Simulation summary

According to HSE06-D3(BJ)//r2SCAN+rVV10, the etch step (*Si)SiCl3 → *SiCl + SiCl2(g) (SiCl2 leaving; once the site has reacted with 2 Cl2) on Si₀.₅Ge₀.₅(100)-2×1 with one Cl saturating the dangling bond of each dimer atom (Si centre, initial d(Si–Cl) = 2.05, 2.05, 2.06 Å, d(Si–Si) = 2.46 Å, breaking the bonds initially 2.06 and 2.46 Å long, 1.22 nm² cell) (remark: not checked against measurements; includes the strain of a crowded layer; may include the relief of strain in an etched pit; one random arrangement of the alloy) has a reaction energy (to the adsorbed products, before desorption) of 0.69 eV. According to PBE0-D3(BJ) on r2SCAN+rVV10 geometries, one triplet O2 molecule in a-Al₂O₃ (at one cell's bottleneck, in a ring of 5 Al and 5 O atoms, centred 1.92 Å from the nearest atom of the undisturbed glass, closest contact O to Al 2.14 Å) (remark: not checked against measurements; a learned potential made the glass; the search can miss sites where the gas takes an electron or reacts; for the intact gas, which may also react with the glass; the gas is partly an ion, which semilocal DFT favours; some of the gas's spin passes to the glass; a lower path may be missing) has a barrier to permeation (highest point of the easiest path through the glass, relative to the free gas) of 4.33 eV and a barrier to diffusion (highest point of the easiest path through the glass, relative to the lowest site) of 3.61 eV. At the r2SCAN+rVV10 with HSE06 band edges level, an antimony substitutional on tellurium (SbTe) in ordered Mg₀.₇₅Cd₀.₂₅Te (P4̄3m) (ordered alloy, under the most favorable growth conditions for the defect, Δμ_Sb = 0 eV and Δμ_Te = -0.87 eV relative to the elemental phases) (remark: not checked against measurements) shows a formation energy with Fermi level at valence band top (charge +3) of 0.97 eV, a formation energy with Fermi level at valence band top (charge +2) of 0.99 eV, a formation energy with Fermi level at valence band top (charge +1) of 1.19 eV, a formation energy with Fermi level at valence band top (charge 0) of 1.55 eV, a formation energy with Fermi level at valence band top (charge -1) of 2.54 eV and a formation energy with Fermi level in mid gap of 1.16 eV. At the harmonic transition-state theory on rev-vdW-DF2 level, the reaction Rh(CH2CHCHCH2)(Cp)* + H* → Rh(CH2CHCHCH2)* + CpH* on Rh(100) (remark: this method missed its lab check on barriers; the saddle is only one stage's, and another may be higher; DFT didn't follow the whole path) shows a log10 of the backward rate constant in s⁻¹ (300 °C, per site at unit coverages) of 5.4. At the r²SCAN level, cleavage along a (111) plane doped with Rh at Ir sites in Ir (Fm3̄m) (Rh areal density 3.91 nm⁻², i.e. 1 per 4 in-plane primitive cells, uncharged cell, interlayer spacing 2.22 Å at the cut) (remark: this method missed its lab check) shows a change in the relaxed work of separation per Rh atom (its segregation energy from the crystal to the new surface, negative if it embrittles) of -0.02 eV and a relative change in the relaxed work of separation (from the pure crystal's) of -0.3 %. According to PBEsol ΔSCF on r2SCAN+rVV10 geometries, a C atom (in C8H10O2Ru; bonded to 3 C and Ru; one of 2 alike) of the adsorbed product of the step Ru(dmbd)(CO)3 → Ru(dmbd)(CO)2* + CO* (dmbd = 2,3-dimethylbutadiene) on Pt(111) with a quarter monolayer of O adsorbed at fcc hollows in a (2×2) pattern (at a coverage of 0.94/nm²) (remark: not checked against measurements; the program warned about the relaxation's electronic state; the product may have lower forms) has a core-level C 1s binding-energy shift (relative to C bonded to 3 C and Ru in gaseous Ru(dmbd)(CO)3, after adding the adsorbate-free surface's work function) of -0.48 eV. According to GGA-PBEsol, a single Cr adatom at a B step (with a triangular microfacet) of Cu(111) (remark: the same calculation in r2SCAN+rVV10 missed its lab check on metal adatoms) has an adsorption energy at the step's foot, from the free atom (negative if bound) of -3.257 eV. According to PBEsol ΔSCF on r2SCAN+rVV10 geometries, a C atom (in a molecule with no bond to the surface; bonded to 2 H, O and C; one of 3 alike) of intact adsorbed (3-aminopropyl)triethoxysilane on α-cristobalite SiO₂(101) surface with 2.4 OSi(CH3)3 and 2.4 OH groups per nm² (at a coverage of 0.61/nm²) (remark: its lab check passed, but had no case like this; one of several forms of this termination) has a core-level C 1s binding energy (from the vacuum level of the adsorbate-free surface, calibrated to one measured line) of 291.50 eV. According to PBEsol on HSE06 geometries, a silicon antisite on the hafnium site adjacent to an yttrium substitutional on hafnium (SiHf–YHf) in HfSiO₄ (I4₁/amd) (charge -2, spin 1/2, about C1 symmetry, nucleus: Si with 3 O at 1.70 to 1.75 Å, part of the defect and with the most spin) has a net spin on the atom (in its Voronoi cell) of 0.589 electrons. At the r2SCAN + T-matrix level, magnesium on a lattice site (MgSi) in Si-I (charge state -2) (remark: not checked against measurements) shows a lowest resonant phonon-scattering frequency (sharp or broad, from the scattering phase shifts) of 3.2 THz. According to DD-r2SCAN, a vacant gallium site adjacent to fluorine in an interstitial position (Va_Ga–Fᵢ) in wurtzite GaN (P6₃mc) (total magnetization (μB): 1 for q = -1, 0 for q = -2) (remark: such values missed their lab check) has a relaxation energy (charge -1, from the geometry of charge -2) of 0.64 eV, a Huang Rhys factor (charge -1, from the geometry of charge -2) of 17, an effective phonon energy (charge -1, along the -1/-2 configuration coordinate) of 32 meV, a relaxation energy (charge -2, from the geometry of charge -1) of 0.70 eV, a Huang Rhys factor (charge -2, from the geometry of charge -1) of 18 and an effective phonon energy (charge -2, along the -1/-2 configuration coordinate) of 34 meV. According to ωB97X-D3(BJ), the transition state of the gas-phase reaction CoCp2 + Si(OH)3(Si(OH)3) → Co(Si(OH)3)Cp + Si(OH)3(cyclo[CHCHCHCHCH]) (quartet path; second reactant: a molecular model of an oxygen vacancy, which is an Si-Si bond; surface modeled: silica) (remark: another of the model's groups binds in the highest saddle, which may lie too low) has a Si-C distance (forming bond) of 2.07 Å and a Si-C Mayer bond order (forming bond) of 0.67. According to r2SCAN+rVV10, a Si DB backed by three Si atoms near the Si(001)/SiO₂ interface (0.7 Å into the Si from interface 2, total charge 0, reaction: Si• + H2 → Si-H + H) (remark: one path at one site in one model; an end point may not be fully relaxed; the same calculation in HSE06 missed its lab check) has a reaction energy from separated reactants to separated products of 1.22 eV. According to HSE, Ga_Si near the interface of the SiO₂-capped polar faces of Al₀.₂₅Ga₀.₇₅N (2.3 Å on the a-SiO₂ side of interface 1, Al₀.₂₅Ga₀.₇₅N(0001) metal face, site bonded to 4 O atoms) (remark: one site in one model; this method missed its lab check) has an isotropic N-14 hyperfine coupling of the atom with the most spin (charge state 0) of 33.7 MHz. According to RPBE on rescaled r2SCAN geometries, F trapped at a vacancy of Ni in Ni2Al3 (P-3m1) (F next to 2 Al, including the vacancy's formation, F taken from F2 gas, removed Ni referred to the pure element) (remark: not checked against measurements) has a solution energy (without zero-point energy) of -1.13 eV and a solution energy (with zero-point energy from r2SCAN) of -1.11 eV. At the PBE0-D3(BJ)/SMD//B3LYP-D4 level, the aqueous reaction with reactants HCl and Sn(OH)₃(NHSnF₃) and products SnF₃Cl and Sn(OH)₃(NH₂) (1 M undissociated species in pure water, implicit solvent only) (remark: checked against only a few measurements) shows a Gibbs energy of reaction at 25 °C of -49.8 kJ/mol. According to rev-vdW-DF2//r2SCAN+rVV10, initially bare ZrN(100), after adsorbing 14.3 Br per nm² (0.84 nm² cell) (remark: a rebuilt layer, which a real surface needn't reach; its electronic state is in doubt) has a work function of 5.36 eV and a change in work function from the unmodified surface of 2.64 eV. At the HSE06 on r2SCAN geometries level, an O atom (bonded to 1 Ga and 2 Zn; 2.44 Å from the defect) at an O vacancy holding one H (charge -1; as H on metal; the missing O was bonded to 3 Ga and 1 Zn; nearest metals Ga at 1.5 Å, Ga at 1.8 Å, Zn at 2.2 Å, Ga at 2.4 Å and Zn at 3.4 Å) in amorphous In-Ga-Zn-O (In:Ga:Zn = 1:4:1) (remark: such values missed their lab check; a learned potential made the glass; it may ionize in a larger cell; metals trap two of the electrons, and in HSE06 such forms are almost never as stable as charge +1) shows a quadrupole coupling C_Q of ¹⁷O of 5.52 MHz. According to r2SCAN molecular dynamics, one impact of a neutral 35 eV Ar atom on uncovered MgO(100) substrate (incident along the normal, aimed at a point 0.1 Å from the highest Mg atom, on a line that passes 0.10 Å from Mg at the top and 0.09 Å from O 2.1 Å below the top, slab at 0 K, depths below the host's highest atom, negative above it) (remark: one trajectory, not a mean) has a distance from the projectile to its nearest atom (at 1 fs) of 4.06 Å, a distance from the projectile to its nearest atom (at 6 fs) of 3.41 Å, a distance from the projectile to its nearest atom (at 11 fs) of 2.76 Å, a distance from the projectile to its nearest atom (at 16 fs) of 2.11 Å, a distance from the projectile to its nearest atom (at 21.3 fs) of 1.53 Å and a distance from the projectile to its nearest atom (at 23.7 fs) of 1.43 Å. According to rev-vdW-DF2, Ti(cyclo[CCHCHCHCH])(CH3)2Cp adsorbed on Si/Ti-terminated Ti5Si3(0001) (remark: the program warned about an electronic state; an adsorbate's ring lies on the surface, and has nearly left its metal) has a shortest bond from adsorbate Ti to surface Si of 2.70 Å, a shortest bond from adsorbate Ti to surface Ti of 3.14 Å, a shortest bond from adsorbate C to surface Ti of 2.31 Å, a shortest bond from adsorbate H to surface Ti of 1.97 Å, a shortest bond from adsorbate C to surface Si of 2.07 Å and a longest Ti-C bond length within the adsorbate of 2.39 Å. At the DD-r2SCAN level, Ag on Hf's site in HfZrO4 (Pc) (net spin 1 μB at charge 0 and 0 μB at charge -1) shows a transition level above valence band (0/-1) of 1.51 eV and a transition level below conduction band (0/-1) of 4.82 eV. At the HISS level, an S vacancy with added F near the interface of amorphous HfO2 on monolayer WS2 (1.5 Å into the monolayer WS2 from interface 1) (remark: one site in one model; shallow levels aren't counted; includes a wider rearrangement of the stack; its depth differs with its charge) shows a stable charge with the Fermi level at the VBM of monolayer WS2 of 1 e and a stable charge with the Fermi level at the CBM of monolayer WS2 of -2 e. According to HSE, a barium substitutional on hafnium adjacent to a fluorine substitutional on oxygen (BaHf–FO) in baddeleyite-type HfO₂ (charge 0, spin 1/2, on the O site with 3 Hf at a mean 2.08 Å, about C1 symmetry, nucleus: Ba with 1 F at 2.40 Å and 7 O at 2.40 to 3.25 Å, part of the defect, 4.43 Å from the atom with the most spin) (remark: this charge is never the stable one) has a quadrupole coupling eQVzz/h of ¹³⁷Ba of -114 MHz, a field-gradient asymmetry η of 0.54, a net spin on the atom (in its Voronoi cell) of 0.023 electrons, a net s spin on the atom (in its PAW sphere) of 0.002 electrons, a net p spin on the atom (in its PAW sphere) of 0.015 electrons and a net d spin on the atom (in its PAW sphere) of 0.009 electrons. At the rev-vdW-DF2 on r2SCAN+rVV10 geometries level, the reaction Ge-Se + HBr → Ge-Br + H-Se of one molecule with one Ge-Se bond in a-GeSe₂ (attack on Ge bonded to 2 Se, cleaving one 2.44 Å bond to Se that bridges 2 Ge at 94°, site chosen for low product energy) (remark: not checked against measurements; a learned potential made the glass) shows an energy of the molecule beside the bond before it reacts (relative to the free gas and the empty glass) of -0.13 eV.